Simulation summary

[sX-LDA] Cd2HgSe4Zn (I-4): mixing enthalpy with respect to I-42m Hg3ZnSe4 and I-42m Cd3ZnSe4 = 0.866 meV atom⁻¹